Calculated properties

the Si–N bond-breaking reaction of Si(NH2)F2-NHSiH3 (a cluster representing silicon nitride) with HF and H3PO4 in water (3 more waters included explicitly, 1 mol dm⁻³ etchant with its components already associated, proceeds associatively) was studied in ωB97M-V/SMD//B3LYP-D4 (remark: this method missed its lab check), where its ΔG of adduct intermediate IM4 with respect to the separate reactants at 25 °C equals -18.9 kJ mol⁻¹, its Gibbs energy of the fifth transition state relative to the separated reactants (Si-O forms, 25 °C) equals -17.2 kJ/mol, its Gibbs free energy of the fifth intermediate (adduct) relative to the separated reactants at 25 °C equals -82.7 kJ mol⁻¹, its Gibbs energy of the sixth transition state relative to the separated reactants (Si-N breaks and H transfer, 25 °C) equals -42.0 kJ/mol and its Gibbs free energy of the product complex relative to the separated reactants at 25 °C equals -85.4 kJ mol⁻¹.
Si-O bond breaking in silicon oxynitride (modeled by the cluster Si(NH2)2(OH)-OSiH3) by H2O with assistance from H3PO4 in aqueous solution (associative pathway, 3 additional explicit waters, etchant concentration 1 mol/L) was studied in ωB97M-V/SMD//B3LYP-D4 (remark: this method missed its lab check), where its ΔG of adduct intermediate IM4 with respect to the separate reactants at 25 °C equals -61.1 kJ mol⁻¹.
the cleavage of the Hf–O bond by H3PO4 in water for the Hf(OH)3-OHf(OH)3 cluster model of HfO2 (2 additional explicit water molecules, 1 M etchant, pathway in which the metal first binds the incoming group) was studied in PBE0-D3(BJ)/SMD//B3LYP-D4 (remark: this method missed its lab check; includes the metal's uptake of water; the metal may hold too few waters; forms with a further bridge, which can be much lower, were left out), where its free energy of intermediate INT4 relative to the separated reactants, unbroken bond and a new non-water ligand bound to the metal, 25 °C equals -131.9 kJ mol⁻¹, its Gibbs energy at 25 °C of the fifth transition state, in which the hafnium–oxygen bond breaks, measured from the separate reactants equals -87.6 kJ mol⁻¹ and its Gibbs free energy of the product complex relative to the separated reactants at 25 °C equals -95.3 kJ mol⁻¹.